Simulation summary

Task: estimate the B1WC result for the magnesium cadmium oxide MgCdO2 in R3m ((0001)-plane biaxial strain: +1.2%).
Answer: computed energy band gap 1.99 eV

Task: estimate the r²SCAN result for Fe4SiGe3 in Im-3m.
Answer: formation energy 0.21 eV per atom

Q: What does HSE06 give for Sr3Hf3Sb2P4 in P-1?
A: The electronic density of states near the Fermi level (within about 0.4 eV) is 0.118 states/eV per atom, the Hill-averaged shear modulus G_H is 45.85 GPa, the VRH-averaged elastic modulus E is 112.7 GPa, the Poisson's ratio (Hill) is 0.229, the longitudinal acoustic velocity (polycrystalline average) is 4.501 km/s and the polycrystalline transverse sound velocity is 2.668 km/s.

Q: What does r²SCAN give for the tin silicide SnSi2 in I-4m2 ((001)-plane biaxial strain: +2%)?
A: The computed energy band gap is 0.37 eV.

Q: What does rVV10 give for Hf2S2SeTe in P3m1?
A: The bulk modulus B is 34 GPa.

Q: What does r2SCAN+rVV10 give for ScGe2InSe5 in P3m1 (on the lattice of ScGe2BiSe5)?
A: The lowest zone-center optical phonon frequency (negative if imaginary) is 22.80 1/cm.

Q: What does r²SCAN give for Y4Se3S in Pm-3m?
A: The formation energy is -2.08 eV per atom.

Task: estimate the TM result for the yttrium aluminum gallium nitride Y6AlGaN2 in Fm-3m (sheared by +6.75% between the [110] and [001] axes).
Answer: electronic density of states near the Fermi level (within about 0.2 eV) 0.398 states/eV per atom, total energy per atom referenced to zero strain 19.62 meV per atom and shear stress component 4.521 GPa

Task: estimate the AM05 result for intermetallic VPt2Al in Fm-3m (remark: without LO-TO splitting).
Answer: highest phonon wavenumber at q = 0 (without LO–TO splitting) 276 1/cm

Q: What does HSE06 give for the cadmium tin selenide Cd3SnSe4 in Pm-3m (remark: doubtful: it includes the strain energy of another functional's geometry)?
A: The formation energy is -0.54 eV per atom.

Q: What does PBEsol give for FeAsTe in P21/c (under uniaxial strain of -2% in the [010] direction)?
A: The lowest zone-center optical phonon frequency (negative if imaginary) is 100.1 1/cm.

Q: What does r2SCAN+rVV10 give for WRuIrCo in Pmmm?
A: The electronic density of states near the Fermi level (within about 0.2 eV) is 0.434 states/eV per atom, the mean Fermi speed is 5.276 10⁵ m/s, the isotropically averaged Drude plasma energy is 5.314 eV and the orientationally averaged ρλ figure of merit is 11.26 10⁻¹⁶ Ω m².